Simulation summary

| compound | symmetry | case | method | remark | result | expt. |
|---|---|---|---|---|---|---|
| MgAuGa | P-62m | ε_biax = -1% in the (11-20) plane | DFT-PBEsol | - | mean density of states in a window of roughly ±0.2 eV centred on EF 0.271 states/eV per atom; strain energy Es 1.501 meV per atom; avg. in-plane stress (+ = tension) -1.326 GPa | - |
| Au4AgIn2Sn | Pmm2 | -0.75% uniaxial strain parallel to [100] | DFT-r2SCAN | - | mean density of states in a window of roughly ±0.2 eV centred on EF 0.319 states/eV per atom; strain energy Es 0.179 meV per atom; tension-positive uniaxial stress -0.279 GPa | - |
| HFeO2 | Cmcm | started as Cmcm | DFT-PBEsol | - | mean density of states in a window of roughly ±0.2 eV centred on EF 0.644 states/eV per atom; spin polarization around the Fermi energy -16.96 %; maximum site-projected spin moment 3.265 μ_B; relative energy E_rel (reference: Pnma structure) 93.10 meV per atom | HFeO2 (α (goethite), Pnma): ordered moment = 4 μB (for Fe) |
| AgLiH2O2 | Pm | - | DFT-PBEsol | - | mean density of states in a window of roughly ±0.2 eV centred on EF 0.037 states/eV per atom | - |
| InScMn2O6 | P-3m1 | -1.2% biaxial strain in the (0001) plane | DFT (LDA) | - | mean density of states in a window of roughly ±0.2 eV centred on EF 0.142 states/eV per atom; spin polarization around the Fermi energy -12.09 %; maximum site-projected spin moment 3.580 μ_B | - |
| BaFe2PbO6 | P4/mmm | - | DFT-PBEsol | - | mean density of states in a window of roughly ±0.2 eV centred on EF 0.243 states/eV per atom; spin polarization around the Fermi energy -13.00 %; maximum site-projected spin moment 2.824 μ_B | - |
| hafnium ditelluride | P-3m1 | ε_biax = -2% in the (0001) plane | rev-vdW-DF2 | - | mean density of states in a window of roughly ±0.2 eV centred on EF 0.263 states/eV per atom; mean Fermi speed 5.016 10⁵ m/s; strain energy Es 7.274 meV per atom; avg. in-plane stress (+ = tension) -1.889 GPa | - |
| alpha-magnesium metal | - | - | vdW-DF-cx | - | mean density of states in a window of roughly ±0.2 eV centred on EF 0.419 states/eV per atom | - |
| ordered W0.6Mo0.4 | Fmmm | ε_biax = -1% in the (001) plane | SCAN | - | mean density of states in a window of roughly ±0.2 eV centred on EF 0.486 states/eV per atom | - |
| SrAg4Bi2 | R-3m | - | DFT-PBE | - | mean density of states in a window of roughly ±0.2 eV centred on EF 0.169 states/eV per atom | - |
| NbW | Cmme | - | DFT-PBE | - | mean density of states in a window of roughly ±0.2 eV centred on EF 0.655 states/eV per atom | - |
| BiTaTe4 | P-6m2 | -0.75% uniaxial strain parallel to [11-20] | rev-vdW-DF2 | - | mean density of states in a window of roughly ±0.2 eV centred on EF 0.894 states/eV per atom; strain energy Es 0.349 meV per atom; tension-positive uniaxial stress -0.313 GPa | - |
| palladium monosilicide | P213 | - | AM05 | - | mean density of states in a window of roughly ±0.2 eV centred on EF 0.316 states/eV per atom | - |
| ordered TaSi1.5Ge0.5 | Amm2 | - | SCAN | - | mean density of states in a window of roughly ±0.2 eV centred on EF 0.269 states/eV per atom | - |
| Nb4TiCN4 | R3m | fixed Nb4CrCN4 cell | DFT-PBE | - | mean density of states in a window of roughly ±0.2 eV centred on EF 0.468 states/eV per atom | - |
| HfWSi4 | Amm2 | - | SCAN | - | mean density of states in a window of roughly ±0.2 eV centred on EF 0.409 states/eV per atom | - |
| MnFePd3Ni3 | Amm2 | - | optB88-vdW | - | mean density of states in a window of roughly ±0.2 eV centred on EF 0.672 states/eV per atom; spin polarization around the Fermi energy -48.25 %; maximum site-projected spin moment 3.496 μ_B | - |
| Ba2AuSbS4 | Pmmm | under 1 GPa | r2SCAN+D3(BJ) | doubtful | mean density of states in a window of roughly ±0.2 eV centred on EF 0.274 states/eV per atom | - |
| AuBiH4 | Cmmm | at 2 GPa | LAK | - | mean density of states in a window of roughly ±0.2 eV centred on EF 0.196 states/eV per atom | - |
| elemental silver | - | +1.5% uniaxial strain parallel to [110] | DFT-PBE | - | mean density of states in a window of roughly ±0.2 eV centred on EF 0.264 states/eV per atom; mean Fermi speed 14.19 10⁵ m/s | - |
| Ti3PdSi4 | Pm | ε_biax = -1% in the (001) plane | LAK | - | mean density of states in a window of roughly ±0.2 eV centred on EF 0.577 states/eV per atom | - |
| Fe5Co4Pd | P4/mmm | +1% biaxial strain in the (001) plane | DFT (LDA) | - | mean density of states in a window of roughly ±0.2 eV centred on EF 0.824 states/eV per atom; spin polarization around the Fermi energy -66.22 %; maximum site-projected spin moment 2.801 μ_B | - |
| ordered W0.25Mo0.75N | Fmm2 | uniaxial strain ∥ [010]: +1.6%, transverse dimensions constant | DFT-PBEsol | - | mean density of states in a window of roughly ±0.2 eV centred on EF 0.563 states/eV per atom; strain energy Es 4.853 meV per atom; tension-positive uniaxial stress 9.782 GPa | - |
| CaHfAs2 | R-3m | -1% biaxial strain in the (0001) plane | rev-vdW-DF2 | - | mean density of states in a window of roughly ±0.2 eV centred on EF 0.144 states/eV per atom; strain energy Es 1.941 meV per atom; avg. in-plane stress (+ = tension) -1.409 GPa | - |
| NbWSi4 | C2/m | +1.5% uniaxial strain parallel to [010] | DFT-PBE | - | mean density of states in a window of roughly ±0.2 eV centred on EF 0.257 states/eV per atom; strain energy Es 2.310 meV per atom; tension-positive uniaxial stress 3.622 GPa | - |
| Mn2PtNi | Pmmm | - | DFT-PBEsol | - | mean density of states in a window of roughly ±0.2 eV centred on EF 0.610 states/eV per atom; mean Fermi speed 3.931 10⁵ m/s; spin polarization around the Fermi energy -29.43 %; maximum site-projected spin moment 3.524 μ_B | - |
| LiMg | P-6m2 | - | DFT-r2SCAN | - | mean density of states in a window of roughly ±0.2 eV centred on EF 0.446 states/eV per atom; mean Fermi speed 8.751 10⁵ m/s | - |
| FeCoNi | P3m1 | +2% uniaxial strain along [0001] | DFT-PBEsol | - | mean density of states in a window of roughly ±0.2 eV centred on EF 1.219 states/eV per atom; mean Fermi speed 2.528 10⁵ m/s; spin polarization around the Fermi energy -61.64 %; maximum site-projected spin moment 2.362 μ_B; strain energy Es 4.053 meV per atom; tension-positive uniaxial stress 6.678 GPa | - |
| Ru4Ir | Cm | +1.5% uniaxial strain parallel to [010] | DFT-PBE | - | mean density of states in a window of roughly ±0.2 eV centred on EF 0.789 states/eV per atom | - |
| YRu3SnSi | P-6m2 | (0001) biaxial strain, ε∥ = +3.6%, ε⊥ = 0 | DFT-PBE | - | mean density of states in a window of roughly ±0.2 eV centred on EF 1.019 states/eV per atom; spin polarization around the Fermi energy -21.29 %; maximum site-projected spin moment 0.253 μ_B; strain energy Es 41.27 meV per atom; avg. in-plane stress (+ = tension) 9.383 GPa | - |
| CoPbH3 | Cmcm | under 2 GPa | DFT-r2SCAN | - | mean density of states in a window of roughly ±0.2 eV centred on EF 0.425 states/eV per atom | - |
| BaAl4 | I4/mmm | -4.5% biaxial strain in the (100) plane | DFT-PBEsol | - | mean density of states in a window of roughly ±0.2 eV centred on EF 0.293 states/eV per atom; strain energy Es 38.21 meV per atom; avg. in-plane stress (+ = tension) -6.335 GPa | - |